rSCAN run on ordered Ge0.5Si0.5O2 (C2, no. 5) finished: volume = 15.5 Å³/atom
MACE-MPA-0+D3(BJ) (machine-learned potential) run on InGaO3 (R-3) finished: formation energy = -1.92 eV/atom